Simulation summary

compound; space group; case; theory; result
tetragonal Au2CrPd; P4/mmm; neutral Pd-on-Cr antisite defect (PdCr), calculated in a cell of 32 atoms; PBEsol; "electronic density of states near the Fermi level (within about 0.4 eV) 0.718 states/eV per atom; electron spin polarization in an energy window around E_F 70.65 %; net magnetic moment of the simulation cell (spin only) 27.73 μB; maximum site-projected spin moment 3.578 μB"
Lu3TlC; Pm-3m; La substituting for Lu, 1 in 24; optB88-vdW; electronic density of states near the Fermi level (within about 0.4 eV) 0.301 states/eV per atom
orthorhombic Ga5Pd2Sr; Immm; La replacing Sr (LaSr), sublattice concentration 1/4; HSE06; electronic density of states near the Fermi level (within about 0.4 eV) 0.252 states/eV per atom
tetragonal Co2FeS4; I41/amd; neutral vacant Co site (VCo), calculated in a cell of 28 atoms; AM05; electronic density of states near the Fermi level (within about 0.4 eV) 0.694 states/eV per atom
orthorhombic Si4Ti3W; Pmmm; -; TM; electronic density of states near the Fermi level (within about 0.4 eV) 0.576 states/eV per atom
tetragonal Co5Se8; I-4m2; neutral Se-on-Co antisite defect (SeCo) (4-fold site), calculated in a cell of 26 atoms; r2SCAN; electronic density of states near the Fermi level (within about 0.4 eV) 0.492 states/eV per atom
W2RhCo; I4/mmm; Ru substituting for Co, 1 in 8; r2SCAN; electronic density of states near the Fermi level (within about 0.4 eV) 0.562 states/eV per atom
tetragonal Pd5ScTe; P4/mmm; neutral vacant Sc site (VSc), calculated in a cell of 28 atoms; PBEsol; electronic density of states near the Fermi level (within about 0.4 eV) 0.349 states/eV per atom
hexagonal Au2Ga2Sb; P63/mmc; neutral Sb-on-Au antisite defect (SbAu), calculated in a cell of 30 atoms; LDA (VWN); electronic density of states near the Fermi level (within about 0.4 eV) 0.354 states/eV per atom
monoclinic NbPt2Si6W2; Cm; -; HSE06; electronic density of states near the Fermi level (within about 0.4 eV) 0.330 states/eV per atom
orthorhombic Ir3Ni; Pmmm; neutral Ni-on-Ir antisite defect (NiIr) (next to 10 Ir and 2 Ni), calculated in a cell of 32 atoms; TM; electronic density of states near the Fermi level (within about 0.4 eV) 1.224 states/eV per atom
orthorhombic AgCa2; Pnma; -; HSE06; electronic density of states near the Fermi level (within about 0.4 eV) 0.631 states/eV per atom
orthorhombic MoNbS8Ta2; Pmm2; neutral vacant S site (VS) (next to 2 Nb and 1 Ta), calculated in a cell of 24 atoms; LDA; electronic density of states near the Fermi level (within about 0.4 eV) 0.421 states/eV per atom
HfPt4Se10; P-3m1; neutral H interstitial, 45-atom cell; r²SCAN+D3(BJ)-ATM; electronic density of states near the Fermi level (within about 0.4 eV) 0.168 states/eV per atom
tetragonal LaPd6Zr; P4/mmm; neutral vacant Pd site (VPd) (next to 8 Pd and 4 Zr), calculated in a cell of 32 atoms; r²SCAN+SOC; electronic density of states near the Fermi level (within about 0.4 eV) 0.187 states/eV per atom
hexagonal Mo3Te8Ti; P-6m2; neutral interstitial Ti (Ti_i), calculated in a cell of 36 atoms; LDA; electronic density of states near the Fermi level (within about 0.4 eV) 0.347 states/eV per atom